Calculated properties

Task: estimate the r2SCAN-D4//ωB97X-D3(BJ) result for gaseous SbH2I (name: dihydridoiodoantimony) (remark: not checked against measurements).
Answer: ionisation energy (vertical) 8.98 eV, adiabatic ionization potential 8.99 eV and adiabatic electron affinity Eea 1.44 eV

Task: estimate the PBE0-D3(BJ)//ωB97X-D3(BJ) result for gaseous GaMe(SiMe3) (name: methyl(trimethylsilyl)gallium) (remark: not checked against measurements).
Answer: ionisation energy (vertical) 6.38 eV, adiabatic ionization potential 5.45 eV, EA_vert 0.45 eV, adiabatic electron affinity Eea 0.99 eV and anion vertical detachment energy 1.40 eV

Q: What does PBE0-D3(BJ)//ωB97X-D3(BJ) give for gaseous SiPh (name: phenylsilicon) (remark: not checked against measurements)?
A: The ionisation energy (vertical) is 6.81 eV, the adiabatic ionization potential is 6.62 eV, the EA_vert is 1.24 eV, the adiabatic electron affinity Eea is 1.32 eV and the anion vertical detachment energy is 1.30 eV.

Task: estimate the PBE0-D3(BJ)//ωB97X-D3(BJ) result for gaseous RhCl (name: rhodium monochloride) (remark: not checked against measurements).
Answer: ionisation energy (vertical) 9.00 eV, adiabatic ionization potential 8.91 eV, EA_vert 1.43 eV, adiabatic electron affinity Eea 1.50 eV and anion vertical detachment energy 1.52 eV

Q: What does ωB97M-V//ωB97X-D3(BJ) give for gaseous AlMe2(OCH2CF3) (name: dimethyl(2,2,2-trifluoroethoxo)aluminium) (remark: not checked against measurements)?
A: The ionisation energy (vertical) is 10.06 eV, the adiabatic ionisation energy to the rearranged cation is 8.87 eV, the adiabatic electron affinity Eea is 0.09 eV and the anion vertical detachment energy is 1.02 eV.

Task: estimate the ωB97M-V//ωB97X-D3(BJ) result for gaseous AlH2(NCO) (name: dihydrido(isocyanato)aluminium) (remark: not checked against measurements).
Answer: ionisation energy (vertical) 10.75 eV, adiabatic ionization potential 10.53 eV, EA_vert 0.14 eV, adiabatic electron affinity Eea 0.57 eV and anion vertical detachment energy 1.44 eV

Task: estimate the CCSD(T)//ωB97X-D3(BJ) result for gaseous IrOF (name: fluorooxoiridium) (remark: not checked against measurements).
Answer: ionisation energy (vertical) 10.67 eV, adiabatic ionization potential 10.69 eV, EA_vert 1.97 eV, adiabatic electron affinity Eea 2.38 eV and anion vertical detachment energy 2.50 eV

Q: What does PBE0-D3(BJ)//ωB97X-D3(BJ) give for gaseous SbO2 (name: antimony dioxide) (remark: not checked against measurements)?
A: The ionisation energy (vertical) is 10.23 eV, the EA_vert is 3.12 eV, the adiabatic electron affinity Eea is 3.36 eV and the anion vertical detachment energy is 3.37 eV.

Task: estimate the ωB97M-V//ωB97X-D3(BJ) result for gaseous InMe3(SMe2) (name: (dimethyl sulfide)trimethylindium) (remark: not checked against measurements).
Answer: ionisation energy (vertical) 8.49 eV and adiabatic ionization potential 7.44 eV

Q: What does PBE0-D3(BJ)//ωB97X-D3(BJ) give for gaseous FeCl(CO) (name: carbonylchloroiron) (remark: not checked against measurements)?
A: The ionisation energy (vertical) is 8.80 eV, the adiabatic ionization potential is 8.21 eV, the EA_vert is 1.16 eV, the adiabatic electron affinity Eea is 1.36 eV and the anion vertical detachment energy is 1.50 eV.

Q: What does CCSD(T)//ωB97X-D3(BJ) give for gaseous InMe2(nPr) (name: dimethyl(propyl)indium) (remark: not checked against measurements)?
A: The ionisation energy (vertical) is 8.63 eV, the adiabatic ionization potential is 7.63 eV, the adiabatic electron affinity Eea is 0.31 eV and the anion vertical detachment energy is 1.00 eV.

Q: What does ωB97M-V//ωB97X-D3(BJ) give for gaseous InHEt2 (name: diethylhydridoindium) (remark: not checked against measurements)?
A: The ionisation energy (vertical) is 8.67 eV, the adiabatic ionization potential is 7.78 eV, the adiabatic electron affinity Eea is 0.35 eV and the anion vertical detachment energy is 1.04 eV.

Task: estimate the r2SCAN-D4//ωB97X-D3(BJ) result for gaseous NtBu (name: tert-butylnitrene) (remark: not checked against measurements).
Answer: ionisation energy (vertical) 9.96 eV, adiabatic ionisation energy to the rearranged cation 5.90 eV, EA_vert 0.10 eV and anion vertical detachment energy 0.34 eV

Q: What does B2GP-PLYP-D3(BJ)//ωB97X-D3(BJ) give for gaseous InCl3(OH2) (name: aquatrichloroindium) (remark: not checked against measurements)?
A: The ionisation energy (vertical) is 11.36 eV, the adiabatic ionization potential is 10.30 eV, the EA_vert is 0.58 eV, the adiabatic EA (anion relaxes to weakly associated fragments) is 2.02 eV and the anion vertical detachment energy (anion consists of loosely bound fragments) is 3.85 eV.

Task: estimate the r2SCAN-D4//ωB97X-D3(BJ) result for gaseous BOF (name: fluorooxoboron) (remark: not checked against measurements).
Answer: ionisation energy (vertical) 13.32 eV and adiabatic ionization potential 12.87 eV

Q: What does CCSD(T)//ωB97X-D3(BJ) give for gaseous CClBr3 (name: tribromochloromethane)?
A: The ionisation energy (vertical) is 10.43 eV.